First-principles data

We ran r2SCAN on r2SCAN+rVV10 geometries on a C atom (bonded to 3 H and C; one of 3 alike) of intact adsorbed AlEt3 on amorphous SiO2 with 4.1 Si-CH3 groups/nm² (coverage 0.69 per nm²) (remark: one small patch, and a learned potential made the glass; at best metastable, as a reacted form is lower) and found that its Bader effective charge of carbon in the ground state is -0.01 e, its q_Bader(C) with the core hole (hole charge included) is -1.11 e, its screening electrons gained by the adsorbate with the core hole (Bader count, which overstates charge transfer) is 0.05 and its spread of initial-state C 1s binding-energy shifts over like sites (maximum minus minimum) is 0.07 eV.